Relaxed structures from a DFT study of the reaction O-Ni(dmamp)* + H2O → O-Ni(OH)* + Hdmamp (co-reactant's ligand exchange; following O-H* + Ni(dmamp)2 → O-Ni(dmamp)* + Hdmamp; the grafted Ni is bonded to one O and one OH of the surface; dmamp = 1-dimethylamino-2-methyl-2-propoxo) on α-cristobalite SiO2(101) with 4.9 single silanols per nm²

They can include metastable forms and reference structures, such as a clean host or a free molecule. Learned potentials proposed many of the starting structures, and made any amorphous part.

A slab (C6H31NNiO66Si32), relaxed in r2SCAN+rVV10 with the first 40 atoms held:
137
Lattice="12.8567 0 0 -2.0524 12.6918 0 0 0 27.5" pbc="T T F"
H 7.08 2.814 6
H 3.353 5.987 6
H -0.375 9.16 6
H 8.755 12.333 6
H 1.73 0.184 6.474
H 10.859 3.357 6.474
H 7.132 6.53 6.474
H 3.405 9.703 6.474
O 5.86 1.102 7.332
O 2.133 4.275 7.332
O 11.262 7.448 7.332
O 7.535 10.621 7.332
Si 6.589 2.542 7.355
Si 2.862 5.715 7.355
Si -0.866 8.888 7.355
Si 8.264 12.061 7.355
Si 2.254 0.294 7.843
O 9.266 0.518 7.774
Si 11.383 3.467 7.843
O 5.539 3.691 7.774
Si 7.656 6.64 7.843
O 1.812 6.864 7.774
Si 3.929 9.813 7.843
O 10.942 10.037 7.774
O 0 2.816 7.898
O 9.129 5.989 7.898
O 5.402 9.162 7.898
O 1.675 12.335 7.898
Si 5.232 0.017 8.345
O 2.383 1.84 8.29
Si 1.505 3.19 8.345
O 11.512 5.013 8.29
Si 10.634 6.363 8.345
O 7.785 8.186 8.29
Si 6.907 9.536 8.345
O 4.058 11.358 8.29
O 7.806 2.577 8.414
O 4.078 5.75 8.414
O 0.351 8.923 8.414
O 9.48 12.096 8.414
Si 5.381 4.898 8.842
Si 10.778 11.237 8.849
Si 9.101 1.715 8.855
O 10.407 2.669 8.866
O 6.682 5.852 8.864
Si 1.648 8.067 8.851
O 2.955 9.016 8.864
O -0.775 12.193 8.865
O 5.222 0.635 9.837
O 1.569 3.805 9.838
O 10.653 6.998 9.831
O 6.962 10.179 9.821
O 8.875 1.135 10.347
O 5.211 4.336 10.344
O 1.436 7.488 10.343
O 10.571 10.651 10.336
O 0.115 2.117 11.222
O 5.502 8.541 11.248
Si 4.638 0.383 11.32
Si 0.908 3.522 11.277
O 9.323 5.299 11.306
Si 10.057 6.741 11.306
Si 6.325 9.935 11.276
O 1.852 11.644 11.382
O -0.118 4.718 11.617
O 5.316 11.144 11.62
O 3.62 1.59 11.696
O 9.023 7.917 11.693
Si 5.752 4.565 11.849
Si -1.723 10.83 11.844
Si 9.434 1.294 11.86
Si 1.982 7.657 11.857
O 10.906 0.646 11.967
O 3.462 7.023 11.987
O -0.262 10.178 11.986
O 7.203 3.905 12.065
O -1.597 12.392 12.242
Si 12.429 1.048 12.316
O 9.572 2.852 12.261
O 5.867 6.121 12.258
Si 4.975 7.465 12.338
O 2.089 9.196 12.318
O 5.859 0.481 12.377
O 2.052 3.52 12.432
Si 8.749 4.237 12.391
O 11.264 6.77 12.387
O 7.488 9.907 12.397
Si 1.24 10.591 12.478
Si -0.308 5.858 12.749
Si 3.45 2.789 12.759
O 4.692 3.809 12.808
O 0.995 6.811 12.83
Si 8.828 9.09 12.803
O 10.106 10.075 12.838
Si 5.082 12.259 12.771
O 8.443 0.51 12.876
O 12.576 1.725 13.788
O 5.157 8.061 13.842
O 8.865 4.842 13.891
O 1.349 11.165 13.948
H 4.999 9.001 13.991
H -0.228 8.678 14.066
H 9.751 5.025 14.223
O -0.637 5.148 14.18
O 4.752 11.51 14.182
O 3.37 2.213 14.304
H -0.38 4.222 14.267
O 8.704 8.497 14.305
H 0.297 1.213 14.381
H 3.803 11.476 14.377
H 7.927 7.964 14.497
H 4.195 2.318 14.786
H 2.061 8.833 14.761
H 2.431 1.021 14.911
C -0.504 8.555 15.109
O 1.741 0.367 15.191
H 11.326 8.88 15.239
H -0.423 7.496 15.382
Ni 0.262 11.207 15.468
C 1.779 8.815 15.81
N 0.411 9.355 15.957
H 1.518 0.488 16.132
H 1.813 7.785 16.18
H 10.27 10.113 16.256
H 2.473 9.431 16.38
O -0.538 11.53 17.059
C 10.406 10.081 17.336
C 0.002 9.28 17.395
H -0.354 8.268 17.621
H 10.075 9.106 17.701
C -1.003 10.386 17.736
H 9.754 10.845 17.763
H 0.904 9.469 17.979
C -0.944 10.65 19.24
H 0.07 10.918 19.538
H -1.606 11.48 19.487
H -1.264 9.775 19.812

A slab (C6H31NNiO66Si32), relaxed in r2SCAN+rVV10 with the first 40 atoms held:
137
Lattice="12.8567 0 0 -2.0524 12.6918 0 0 0 27.5" pbc="T T F"
H 7.08 2.814 6
H 3.353 5.987 6
H -0.375 9.16 6
H 8.755 12.333 6
H 1.73 0.184 6.474
H 10.859 3.357 6.474
H 7.132 6.53 6.474
H 3.405 9.703 6.474
O 5.86 1.102 7.332
O 2.133 4.275 7.332
O 11.262 7.448 7.332
O 7.535 10.621 7.332
Si 6.589 2.542 7.355
Si 2.862 5.715 7.355
Si -0.866 8.888 7.355
Si 8.264 12.061 7.355
Si 2.254 0.294 7.843
O 9.266 0.518 7.774
Si 11.383 3.467 7.843
O 5.539 3.691 7.774
Si 7.656 6.64 7.843
O 1.812 6.864 7.774
Si 3.929 9.813 7.843
O 10.942 10.037 7.774
O 0 2.816 7.898
O 9.129 5.989 7.898
O 5.402 9.162 7.898
O 1.675 12.335 7.898
Si 5.232 0.017 8.345
O 2.383 1.84 8.29
Si 1.505 3.19 8.345
O 11.512 5.013 8.29
Si 10.634 6.363 8.345
O 7.785 8.186 8.29
Si 6.907 9.536 8.345
O 4.058 11.358 8.29
O 7.806 2.577 8.414
O 4.078 5.75 8.414
O 0.351 8.923 8.414
O 9.48 12.096 8.414
Si 5.382 4.898 8.843
Si 1.647 8.064 8.85
Si 10.78 11.241 8.849
Si 9.099 1.715 8.855
O 10.408 2.666 8.867
O 6.682 5.852 8.864
O 2.953 9.015 8.864
O -0.774 12.196 8.865
O 5.213 0.644 9.834
O 1.567 3.801 9.839
O 10.657 6.999 9.829
O 6.969 10.173 9.824
O 8.858 1.132 10.343
O 5.214 4.333 10.344
O 1.428 7.464 10.331
O 10.589 10.685 10.353
O 0.14 2.092 11.226
O 5.519 8.517 11.24
Si 4.65 0.369 11.322
Si 0.92 3.508 11.282
O 9.357 5.274 11.3
Si 10.073 6.726 11.307
Si 6.338 9.913 11.28
O 1.882 11.619 11.365
O -0.121 4.686 11.635
O 5.324 11.116 11.627
O 3.617 1.552 11.739
O 9.031 7.892 11.699
Si 5.768 4.553 11.846
Si 1.994 7.616 11.838
O 10.902 0.618 11.919
Si 9.426 1.274 11.853
O 3.477 6.984 11.945
Si -1.714 10.825 11.865
O 7.223 3.896 12.045
O -0.241 10.207 12.017
Si 12.396 1.058 12.319
O 9.58 2.827 12.266
O 5.882 6.106 12.266
Si 4.978 7.444 12.326
O 2.106 9.157 12.286
O -1.609 12.394 12.323
O 5.882 0.471 12.363
O 2.074 3.51 12.425
Si 8.767 4.22 12.385
O 11.287 6.765 12.378
O 7.501 9.881 12.4
Si 1.292 10.561 12.471
Si 3.467 2.778 12.779
O 4.717 3.787 12.806
Si -0.301 5.839 12.756
O 1.017 6.775 12.823
Si 8.839 9.063 12.811
O 10.116 10.052 12.837
Si 5.087 12.234 12.776
O 8.455 0.479 12.877
O 12.476 1.794 13.767
O 5.122 8.046 13.83
H -0.475 12.682 13.81
O 8.875 4.834 13.881
O 1.454 11.121 13.94
H 4.97 8.987 13.977
H 9.758 5 14.231
O -0.645 5.147 14.191
H -0.01 8.563 14.223
O 4.734 11.49 14.181
O 3.36 2.229 14.326
H -0.395 4.221 14.289
O 8.728 8.469 14.311
H 3.781 11.453 14.359
H 0.053 1.302 14.482
H 7.985 7.891 14.506
H 2.415 0.902 14.734
O 1.708 0.215 14.75
H 4.137 2.391 14.866
H 2.23 8.88 14.851
C -0.305 8.523 15.268
H -1.336 8.849 15.352
Ni 0.291 11.196 15.431
H -0.214 7.491 15.627
C 1.973 8.921 15.906
N 0.586 9.409 16.052
H 2.061 7.921 16.343
H 2.652 9.602 16.416
H 10.304 9.656 16.548
O -0.688 11.514 16.896
C 0.214 9.416 17.5
C 10.535 9.876 17.589
H -0.022 8.394 17.822
C -0.903 10.432 17.768
H 9.822 10.633 17.918
H 1.105 9.748 18.035
H 10.374 8.972 18.183
C -0.76 10.936 19.207
H 0.225 11.384 19.35
H -1.515 11.7 19.397
H -0.894 10.129 19.932

A slab (C6H31NNiO66Si32), relaxed in r2SCAN+rVV10 with the first 40 atoms held:
137
Lattice="12.8567 0 0 -2.0524 12.6918 0 0 0 27.5" pbc="T T F"
H 7.08 2.814 6
H 3.353 5.987 6
H -0.375 9.16 6
H 8.755 12.333 6
H 1.73 0.184 6.474
H 10.859 3.357 6.474
H 7.132 6.53 6.474
H 3.405 9.703 6.474
O 5.86 1.102 7.332
O 2.133 4.275 7.332
O 11.262 7.448 7.332
O 7.535 10.621 7.332
Si 6.589 2.542 7.355
Si 2.862 5.715 7.355
Si -0.866 8.888 7.355
Si 8.264 12.061 7.355
Si 2.254 0.294 7.843
O 9.266 0.518 7.774
Si 11.383 3.467 7.843
O 5.539 3.691 7.774
Si 7.656 6.64 7.843
O 1.812 6.864 7.774
Si 3.929 9.813 7.843
O 10.942 10.037 7.774
O 0 2.816 7.898
O 9.129 5.989 7.898
O 5.402 9.162 7.898
O 1.675 12.335 7.898
Si 5.232 0.017 8.345
O 2.383 1.84 8.29
Si 1.505 3.19 8.345
O 11.512 5.013 8.29
Si 10.634 6.363 8.345
O 7.785 8.186 8.29
Si 6.907 9.536 8.345
O 4.058 11.358 8.29
O 7.806 2.577 8.414
O 4.078 5.75 8.414
O 0.351 8.923 8.414
O 9.48 12.096 8.414
Si 9.101 1.717 8.846
Si 10.769 11.244 8.843
O 10.411 2.666 8.867
Si 5.382 4.892 8.855
O 6.682 5.848 8.864
Si 1.651 8.069 8.864
O 2.959 9.015 8.861
O -0.772 12.183 8.871
O 5.315 0.642 9.827
O 10.695 7.004 9.818
O 6.959 10.166 9.826
O 1.495 3.754 9.863
O 8.866 1.123 10.326
O 10.44 10.741 10.346
O 5.221 4.322 10.36
O 1.471 7.553 10.387
O 9.419 5.146 11.166
O 5.616 8.385 11.21
O 1.917 11.547 11.173
Si 4.705 0.292 11.277
Si 10.082 6.619 11.253
Si 6.348 9.828 11.274
O 0.267 2 11.427
Si 0.97 3.469 11.365
O 3.655 1.466 11.645
O 8.956 7.718 11.626
O -0.302 10.129 11.71
O 5.294 10.973 11.678
O 10.939 0.557 11.849
Si 9.458 1.221 11.825
O -0.071 4.625 11.793
Si 11.062 10.701 11.824
Si 5.761 4.471 11.883
Si 1.954 7.723 11.931
O 7.262 3.905 12.053
O 3.451 7.146 12.108
O 9.603 2.762 12.293
Si 8.824 4.176 12.33
O 5.79 6.016 12.35
Si 1.14 10.642 12.286
O 5.869 0.306 12.401
Si 12.394 0.956 12.422
O 2.213 3.524 12.398
O 11.245 6.688 12.364
Si 5.007 7.426 12.374
O 7.543 9.825 12.37
O 1.984 9.258 12.451
O -1.661 12.209 12.521
Si 8.797 8.88 12.74
O 8.47 0.42 12.817
Si 3.505 2.621 12.765
O 4.789 3.598 12.832
Si -0.31 5.847 12.844
O 10.137 9.793 12.789
Si 5.128 12.133 12.801
O 0.97 6.836 12.856
O 0.93 11.519 13.603
O 9.044 4.915 13.77
O 5.213 8.168 13.816
O 12.335 1.564 13.913
H 9.944 4.88 14.129
H 3.295 0.948 14.166
O 3.269 1.917 14.216
H 8.691 7.25 14.247
H 6.114 8.146 14.167
O 8.451 8.183 14.172
O -0.695 5.309 14.313
H 4.854 10.505 14.274
O 4.949 11.465 14.266
Ni -0.735 11.781 14.372
H 12.302 0.794 14.589
H -0.078 4.68 14.769
H 0.351 2.711 14.864
O 10.513 12.119 15.144
H 1.725 3.259 15.231
O 0.788 3.393 15.415
H 0.922 9.578 15.351
H 1.979 11.622 15.704
H -0.763 9.292 15.823
H 10.163 9.62 15.838
C 0.154 9.81 16.086
H 8.65 10.438 16.14
N -0.061 11.276 16.096
H 3.159 0.318 16.393
C 1.228 11.929 16.427
C 9.672 10.327 16.503
C 10.358 11.691 16.489
H 10.56 0.061 16.752
H 0.483 9.484 17.079
C -1.093 11.702 17.095
C 11.543 0.018 17.223
H 11.996 1.011 17.178
H 1.202 0.042 17.352
H 1.532 11.632 17.436
H 9.637 9.905 17.51
H -1 11.089 17.999
H 9.356 12.432 18.271

A slab (C6H29NNiO65Si32), relaxed in r2SCAN+rVV10 with the first 40 atoms held:
134
Lattice="12.8567 0 0 -2.0524 12.6918 0 0 0 27.5" pbc="T T F"
H 7.08 2.814 6
H 3.353 5.987 6
H -0.375 9.16 6
H 8.755 12.333 6
H 1.73 0.184 6.474
H 10.859 3.357 6.474
H 7.132 6.53 6.474
H 3.405 9.703 6.474
O 5.86 1.102 7.332
O 2.133 4.275 7.332
O 11.262 7.448 7.332
O 7.535 10.621 7.332
Si 6.589 2.542 7.355
Si 2.862 5.715 7.355
Si -0.866 8.888 7.355
Si 8.264 12.061 7.355
Si 2.254 0.294 7.843
O 9.266 0.518 7.774
Si 11.383 3.467 7.843
O 5.539 3.691 7.774
Si 7.656 6.64 7.843
O 1.812 6.864 7.774
Si 3.929 9.813 7.843
O 10.942 10.037 7.774
O 0 2.816 7.898
O 9.129 5.989 7.898
O 5.402 9.162 7.898
O 1.675 12.335 7.898
Si 5.232 0.017 8.345
O 2.383 1.84 8.29
Si 1.505 3.19 8.345
O 11.512 5.013 8.29
Si 10.634 6.363 8.345
O 7.785 8.186 8.29
Si 6.907 9.536 8.345
O 4.058 11.358 8.29
O 7.806 2.577 8.414
O 4.078 5.75 8.414
O 0.351 8.923 8.414
O 9.48 12.096 8.414
Si 9.102 1.718 8.848
Si 10.769 11.247 8.847
O 10.41 2.669 8.866
Si 5.379 4.892 8.855
O 6.682 5.847 8.864
Si 1.65 8.068 8.866
O 2.959 9.013 8.862
O -0.768 12.179 8.87
O 5.308 0.627 9.832
O 1.553 3.772 9.849
O 10.689 6.991 9.827
O 6.947 10.159 9.831
O 8.881 1.129 10.334
O 5.199 4.324 10.357
O 1.453 7.557 10.391
O 10.427 10.779 10.36
O 9.325 5.188 11.172
O 5.566 8.407 11.223
O 1.899 11.54 11.201
Si 4.677 0.294 11.278
O 0.227 1.986 11.271
Si 0.96 3.44 11.311
Si 10.05 6.633 11.257
Si 6.315 9.843 11.275
O 3.626 1.475 11.613
O 8.975 7.779 11.628
O -0.1 4.607 11.671
O -0.345 10.167 11.743
O 5.275 11.007 11.664
Si 9.434 1.255 11.847
Si 11.032 10.77 11.848
O 10.916 0.606 11.935
Si 5.698 4.477 11.891
Si 1.905 7.713 11.946
O 7.195 3.902 12.081
O 3.406 7.153 12.136
O 9.557 2.805 12.295
Si 8.752 4.204 12.335
O 5.747 6.028 12.344
Si 1.106 10.65 12.317
O 5.834 0.32 12.41
Si 12.401 1.041 12.397
O 2.128 3.461 12.425
O 11.21 6.64 12.382
Si 4.965 7.439 12.384
O 7.501 9.838 12.381
O 1.912 9.241 12.483
O -1.672 12.285 12.534
Si 8.779 8.927 12.75
O 8.431 0.457 12.824
Si 3.454 2.592 12.777
O 4.701 3.623 12.826
Si -0.334 5.772 12.771
O 0.918 6.79 12.845
O 10.089 9.882 12.817
Si 5.1 12.155 12.799
O 0.91 11.526 13.635
O 12.465 1.851 13.791
O 8.972 4.946 13.777
O 5.177 8.175 13.829
H 3.345 0.862 14.104
H 9.875 4.902 14.124
O 3.299 1.828 14.199
O -0.681 5.064 14.199
H 8.661 7.268 14.227
H 6.081 8.167 14.172
O 8.453 8.21 14.178
H -0.416 4.137 14.273
H 4.821 10.515 14.263
O 4.939 11.472 14.259
Ni -0.749 11.907 14.389
H 12.436 1.208 14.558
O 10.549 12.422 15.161
H 0.859 9.686 15.406
H 10.137 9.884 15.645
H 1.942 11.72 15.765
H -0.82 9.417 15.92
H 8.62 10.7 15.94
N -0.105 11.402 16.133
C 0.106 9.935 16.15
C 9.623 10.546 16.341
H 3.122 0.445 16.39
C 10.327 11.896 16.457
C 1.182 12.056 16.465
H 10.536 0.278 16.714
H 0.453 9.631 17.144
C -1.15 11.835 17.116
C 11.493 0.178 17.228
H 11.963 1.162 17.283
H 9.535 10.047 17.309
H 1.171 0.157 17.416
H 1.468 11.787 17.487
H -1.109 11.189 18.001
H 9.249 12.515 18.243

A slab (C6H29NNiO65Si32), relaxed in r2SCAN+rVV10 with the first 40 atoms held:
134
Lattice="12.8567 0 0 -2.0524 12.6918 0 0 0 27.5" pbc="T T F"
H 7.08 2.814 6
H 3.353 5.987 6
H -0.375 9.16 6
H 8.755 12.333 6
H 1.73 0.184 6.474
H 10.859 3.357 6.474
H 7.132 6.53 6.474
H 3.405 9.703 6.474
O 5.86 1.102 7.332
O 2.133 4.275 7.332
O 11.262 7.448 7.332
O 7.535 10.621 7.332
Si 6.589 2.542 7.355
Si 2.862 5.715 7.355
Si -0.866 8.888 7.355
Si 8.264 12.061 7.355
Si 2.254 0.294 7.843
O 9.266 0.518 7.774
Si 11.383 3.467 7.843
O 5.539 3.691 7.774
Si 7.656 6.64 7.843
O 1.812 6.864 7.774
Si 3.929 9.813 7.843
O 10.942 10.037 7.774
O 0 2.816 7.898
O 9.129 5.989 7.898
O 5.402 9.162 7.898
O 1.675 12.335 7.898
Si 5.232 0.017 8.345
O 2.383 1.84 8.29
Si 1.505 3.19 8.345
O 11.512 5.013 8.29
Si 10.634 6.363 8.345
O 7.785 8.186 8.29
Si 6.907 9.536 8.345
O 4.058 11.358 8.29
O 7.806 2.577 8.414
O 4.078 5.75 8.414
O 0.351 8.923 8.414
O 9.48 12.096 8.414
Si 10.783 11.244 8.848
Si 9.1 1.716 8.855
O 10.406 2.67 8.865
Si 5.376 4.891 8.856
O 6.681 5.845 8.867
Si 1.648 8.067 8.857
O 2.958 9.011 8.864
O -0.772 12.196 8.864
O 5.281 0.69 9.799
O 1.564 3.819 9.828
O 10.642 6.977 9.841
O 6.936 10.142 9.84
O 8.879 1.132 10.347
O 5.169 4.329 10.361
O 1.413 7.535 10.366
O 10.598 10.708 10.36
O 1.913 11.565 11.146
Si 4.649 0.335 11.231
O 0.066 2.138 11.176
Si 0.882 3.533 11.255
O 9.228 5.305 11.297
Si 10.016 6.722 11.306
O 5.54 8.455 11.31
Si 6.315 9.88 11.303
O 3.544 1.465 11.582
O -0.108 4.753 11.602
O 9.02 7.936 11.682
O 5.286 11.073 11.654
Si 9.396 1.302 11.873
Si 5.649 4.468 11.902
Si 1.928 7.693 11.894
Si -1.726 10.912 11.874
O 10.877 0.684 12.029
O 3.4 7.047 12.02
O 7.131 3.871 12.098
O -0.246 10.315 12.067
O 5.831 0.445 12.32
Si 12.391 1.141 12.347
O 9.507 2.863 12.274
O -1.641 12.466 12.333
O 2.038 3.478 12.395
Si 8.671 4.242 12.394
O 5.716 6.01 12.38
O 11.197 6.715 12.412
Si 4.925 7.417 12.399
O 2.059 9.229 12.378
O 7.492 9.907 12.412
Si 1.311 10.675 12.383
Si 3.357 2.603 12.697
O 4.624 3.593 12.816
Si -0.339 5.853 12.767
Si 8.841 9.1 12.8
O 10.106 10.108 12.835
Si 5.044 12.232 12.764
O 8.403 0.487 12.863
O 0.912 6.875 12.86
O -0.306 1.939 13.748
O 1.592 11.467 13.741
O 8.802 4.872 13.885
O 5.107 8.032 13.894
H 4.941 8.972 14.028
O 3.103 1.75 14.104
H -0.475 4.123 14.158
O -0.613 5.082 14.174
H 9.693 5.055 14.205
O 4.665 11.536 14.189
O 8.753 8.504 14.304
H 3.699 11.526 14.305
H 0.256 1.517 14.466
H 8.04 7.885 14.486
H -0.023 9.461 14.652
Ni 0.435 12.521 14.736
H 2.586 2.195 14.792
H 10.158 11.797 14.922
H -1.595 10.184 15.018
C -0.635 9.905 15.435
O 1.216 0.852 15.571
H 11.323 0.432 15.651
H 1.912 10.099 15.761
C 9.949 12.298 15.867
N 0.07 11.081 15.994
H -0.789 9.166 16.229
C 0.422 0.141 16.524
C 1.361 10.61 16.546
H 9.432 11.594 16.523
H 1.942 11.461 16.9
C -0.72 11.739 17.079
H 12.315 1.921 17.245
H 1.175 9.923 17.379
C 0.049 1.099 17.65
H -1.261 10.98 17.655
H 0.006 12.22 17.738
H 0.946 1.512 18.115
H 12.309 0.596 18.415

A slab (H16NiO65Si32), relaxed in r2SCAN+rVV10 with the first 40 atoms held:
114
Lattice="12.8567 0 0 -2.0524 12.6918 0 0 0 27.5" pbc="T T F"
H 7.08 2.814 6
H 3.353 5.987 6
H -0.375 9.16 6
H 8.755 12.333 6
H 1.73 0.184 6.474
H 10.859 3.357 6.474
H 7.132 6.53 6.474
H 3.405 9.703 6.474
O 5.86 1.102 7.332
O 2.133 4.275 7.332
O 11.262 7.448 7.332
O 7.535 10.621 7.332
Si 6.589 2.542 7.355
Si 2.862 5.715 7.355
Si -0.866 8.888 7.355
Si 8.264 12.061 7.355
Si 2.254 0.294 7.843
O 9.266 0.518 7.774
Si 11.383 3.467 7.843
O 5.539 3.691 7.774
Si 7.656 6.64 7.843
O 1.812 6.864 7.774
Si 3.929 9.813 7.843
O 10.942 10.037 7.774
O 0 2.816 7.898
O 9.129 5.989 7.898
O 5.402 9.162 7.898
O 1.675 12.335 7.898
Si 5.232 0.017 8.345
O 2.383 1.84 8.29
Si 1.505 3.19 8.345
O 11.512 5.013 8.29
Si 10.634 6.363 8.345
O 7.785 8.186 8.29
Si 6.907 9.536 8.345
O 4.058 11.358 8.29
O 7.806 2.577 8.414
O 4.078 5.75 8.414
O 0.351 8.923 8.414
O 9.48 12.096 8.414
Si 9.104 1.719 8.849
Si 5.38 4.894 8.848
O 10.409 2.672 8.865
O 6.681 5.849 8.865
Si 1.648 8.065 8.859
O 2.954 9.016 8.864
Si 10.776 11.24 8.854
O -0.772 12.189 8.865
O 5.26 0.638 9.836
O 1.559 3.809 9.833
O 10.679 7.004 9.823
O 6.919 10.166 9.83
O 8.883 1.15 10.34
O 5.201 4.31 10.345
O 1.444 7.503 10.362
O 10.537 10.702 10.358
O 0.146 2.081 11.22
O 9.251 5.299 11.205
O 1.83 11.594 11.247
Si 4.649 0.323 11.292
Si 0.894 3.512 11.267
Si 10.026 6.72 11.265
O 5.501 8.493 11.272
Si 6.286 9.911 11.29
O -0.141 4.696 11.609
O 9 7.909 11.624
O 3.599 1.506 11.672
O 5.276 11.113 11.66
Si 9.425 1.332 11.854
Si 5.714 4.52 11.866
Si 1.931 7.656 11.903
Si 11.065 10.841 11.882
O 10.893 0.684 11.991
O -0.318 10.203 11.988
O 7.182 3.902 12.098
O 3.414 7.046 12.082
O 9.571 2.894 12.251
Si 8.732 4.268 12.349
O 5.803 6.075 12.267
O 5.804 0.376 12.415
Si 12.409 1.085 12.366
O 2.068 3.53 12.395
O 11.188 6.708 12.39
Si 4.946 7.444 12.381
O 2.02 9.201 12.363
O 7.47 9.912 12.389
Si 1.203 10.596 12.378
O -1.663 12.387 12.367
Si 3.418 2.713 12.712
O 8.402 0.574 12.84
O 4.671 3.709 12.811
Si -0.364 5.823 12.754
O 0.913 6.809 12.839
Si 8.774 9.038 12.766
O 10.053 10.027 12.847
Si 5.098 12.249 12.809
O 12.537 1.867 13.778
O 8.937 4.968 13.808
O 1.325 11.322 13.808
O 5.067 8.085 13.866
O 3.225 1.971 14.195
H -0.492 4.121 14.189
H 9.833 4.923 14.167
O -0.697 5.066 14.159
H 5.953 8.262 14.203
O 8.446 8.323 14.188
H 8.707 7.401 14.287
O 4.987 11.615 14.29
H 4.319 10.94 14.435
H 0.23 1.449 14.497
Ni 2.673 0.062 14.558
H 2.741 2.458 14.876
O 1.344 0.82 15.517
H 0.968 0.252 16.197

A slab (H16NiO65Si32, net moment 2 μB), relaxed in r2SCAN+rVV10 with the first 40 atoms held:
114
Lattice="12.8567 0 0 -2.0524 12.6918 0 0 0 27.5" pbc="T T F"
H 7.08 2.814 6
H 3.353 5.987 6
H -0.375 9.16 6
H 8.755 12.333 6
H 1.73 0.184 6.474
H 10.859 3.357 6.474
H 7.132 6.53 6.474
H 3.405 9.703 6.474
O 5.86 1.102 7.332
O 2.133 4.275 7.332
O 11.262 7.448 7.332
O 7.535 10.621 7.332
Si 6.589 2.542 7.355
Si 2.862 5.715 7.355
Si -0.866 8.888 7.355
Si 8.264 12.061 7.355
Si 2.254 0.294 7.843
O 9.266 0.518 7.774
Si 11.383 3.467 7.843
O 5.539 3.691 7.774
Si 7.656 6.64 7.843
O 1.812 6.864 7.774
Si 3.929 9.813 7.843
O 10.942 10.037 7.774
O 0 2.816 7.898
O 9.129 5.989 7.898
O 5.402 9.162 7.898
O 1.675 12.335 7.898
Si 5.232 0.017 8.345
O 2.383 1.84 8.29
Si 1.505 3.19 8.345
O 11.512 5.013 8.29
Si 10.634 6.363 8.345
O 7.785 8.186 8.29
Si 6.907 9.536 8.345
O 4.058 11.358 8.29
O 7.806 2.577 8.414
O 4.078 5.75 8.414
O 0.351 8.923 8.414
O 9.48 12.096 8.414
Si 9.104 1.719 8.849
Si 5.379 4.893 8.849
O 10.409 2.672 8.865
O 6.681 5.848 8.865
Si 1.648 8.065 8.86
O 2.955 9.016 8.864
Si 10.776 11.24 8.854
O -0.772 12.189 8.865
O 5.262 0.64 9.835
O 1.558 3.81 9.832
O 10.679 7.002 9.823
O 6.921 10.164 9.831
O 8.885 1.149 10.34
O 5.198 4.31 10.346
O 1.445 7.505 10.364
O 10.535 10.707 10.359
O 0.146 2.08 11.218
O 9.25 5.297 11.206
O 1.836 11.586 11.237
Si 4.65 0.317 11.289
Si 0.895 3.512 11.266
Si 10.026 6.718 11.265
O 5.51 8.484 11.272
Si 6.288 9.905 11.291
O -0.142 4.695 11.61
O 9.001 7.908 11.625
O 3.594 1.496 11.67
O 5.275 11.104 11.661
Si 9.424 1.331 11.855
Si 5.709 4.512 11.869
Si 1.93 7.659 11.905
Si 11.067 10.842 11.882
O 10.893 0.685 11.996
O -0.316 10.207 11.981
O 7.18 3.898 12.097
O 3.413 7.048 12.084
O 9.569 2.893 12.253
Si 8.729 4.266 12.349
O 5.795 6.066 12.278
O 5.806 0.372 12.411
Si 12.41 1.088 12.366
O 2.07 3.529 12.391
O 11.188 6.705 12.391
Si 4.947 7.44 12.383
O 2.02 9.202 12.369
O 7.473 9.911 12.389
Si 1.205 10.6 12.377
O -1.663 12.388 12.373
Si 3.413 2.7 12.713
O 8.402 0.57 12.838
O 4.671 3.692 12.812
Si -0.363 5.822 12.755
O 0.913 6.809 12.839
Si 8.777 9.038 12.766
O 10.056 10.026 12.848
Si 5.097 12.243 12.807
O 12.54 1.877 13.775
O 8.932 4.968 13.808
O 1.319 11.33 13.799
O 5.071 8.089 13.865
O 3.198 1.955 14.189
H -0.492 4.118 14.187
H 9.828 4.922 14.169
O -0.693 5.065 14.16
H 5.96 8.255 14.203
O 8.45 8.323 14.189
H 8.708 7.399 14.285
O 4.988 11.608 14.287
H 4.358 10.893 14.417
H 0.226 1.468 14.503
Ni 2.637 0.019 14.635
H 2.715 2.453 14.862
O 1.304 0.821 15.564
H 0.83 0.263 16.188
